With r2SCAN+rVV10, we obtain for the short-circuited IrO2(100)/Pca2_1-Hf0.5Zr0.5O2(001)/IrO2(100) heterostructure with each electrode terminated by its O plane (10 cation planes thick, ordered alloy, rutile IrO2 strained to fit the film, abrupt single-domain model, polarization counted from cubic fluorite, at the interface that the polarization points away from) (remark: not checked against measurements; the film became distorted at an interface; the film reconstructed here) a density of atomic contacts across the interface between film-side Hf and electrode-side Ir of 6.3 per nm², a smallest interatomic separation between film-side Hf and electrode-side Ir of 3.06 angstrom and an average Hf(film)–Ir(electrode) bond length of 3.23 angstrom.